Simulation summary

## ferroelectric o-phase (Pca21) Hf0.5Zr0.5O2 (001) layer between two grounded Mo (110) contacts, 8 cation planes, ordered alloy, bcc Mo strained to fit the film, single-domain abrupt model, P vs cubic fluorite, P↑ (bottom to top), one added H atom between cation planes 6 and 7 from the bottom, one per 79 Å², zero net charge, planes counted from the interface that P points away from
r2SCAN+rVV10 results
remark: not checked against measurements
out-of-plane polar offset Δz(cation–anion) at cation plane 2: 0.25 Å
out-of-plane polar offset Δz(cation–anion) at cation plane 3: 0.27 Å
out-of-plane polar offset Δz(cation–anion) at cation plane 4: 0.27 Å
out-of-plane polar offset Δz(cation–anion) at cation plane 5: 0.27 Å
out-of-plane polar offset Δz(cation–anion) at cation plane 6: 0.30 Å
out-of-plane polar offset Δz(cation–anion) at cation plane 7: 0.35 Å